Crystal; Symmetry; Case; Theory; Remark; Result
GeSe4Sn; P-3m1; (0001)-plane biaxial strain: +1%; r²SCAN+D3(BJ); -; "lattice constant a 3.750 Å; lattice constant c 12.23 Å; density 5.655 g/cm³; mean distance to the nearest neighbour 2.649 Å; shortest distance from Se to its first shell of neighbours 2.606 Å; longest distance from Se to its first shell of neighbours 2.692 Å"
Cd4S3Te; P3m1; -3.6% biaxial strain parallel to (0001), zero out-of-plane strain; PET-MAD-S 1.6 (machine-learned potential); -; lowest optical phonon at the zone centre (negative if imaginary) 20.11 cm⁻¹
AsMoSi; P4/nmm; -; GGA-PBE; -; "density of states within about 0.2 eV of the Fermi level 0.588 states/eV per atom; shear modulus (Hill average) 84.59 GPa; Young's modulus (Hill average) 215.6 GPa; elastic constant C11 238.5 GPa; elastic constant C12 138.6 GPa; elastic constant C13 103.2 GPa"
HfSiO4; Cmmm; -; GW (G0W0@PBE); -; calculated smallest direct gap 3.850 eV
O4SiZr; P-421m; under an applied pressure of 2.5 GPa; r2SCAN meta-GGA; doubtful; electron effective mass 2.69 m_e
HfN6Zr5; C2/m; (100)-plane biaxial strain: +1%; r2SCAN meta-GGA; -; density of states within about 0.4 eV of the Fermi level 0.299 states/eV per atom
Cu9Pt2Rh; P4/mmm; -; LAK; -; density of states within about 0.4 eV of the Fermi level 0.487 states/eV per atom
WTe2; -; sheet, -0.8% uniaxial strain in its plane, at right angles to a shortest lattice vector; GGA-PBEsol; -; electron affinity 3.48 eV
Ba2PPd4Sb3; P4mm; -; PW91; -; calculated band gap 0.00 eV
La2O6PbSn; R3; -; DFT-LDA; -; formation energy -2.72 eV/atom
NiSi; Pmmn; uniaxially strained by +3.6% along [010]; PW91; -; "density of states within about 0.2 eV of the Fermi level 0.286 states/eV per atom; mean Fermi velocity 5.598 10⁵ m/s"
Cd2MgTe4Zn; Cm; uniaxially strained by -1% along [001]; DFT-LDA; -; electron effective mass 0.08 m_e